First-principles data

Formula	Case	Functional	Remark	Ni 2p3/2 core-level binding energy (CLBE, from the surface's pre-adsorption vacuum level, aligned to one measured peak) [eV]
surface-hydroxylated (0001) α-Al₂O₃ (areal density of bridging OH = 15.3 nm⁻²)	Ni atom (in C3NiO3; bonded to 3 C, and to O of the surface) of the adsorbed product of the step Ni(CO)4 → Ni(CO)3* + CO, coverage 0.73 per nm²	HSE06 ΔSCF on r2SCAN+rVV10 geometries	its lab check passed, but had no case like this; its calibration, in a metal, may not carry over; the product may have lower forms; less sure for a transition metal in a compound	859.31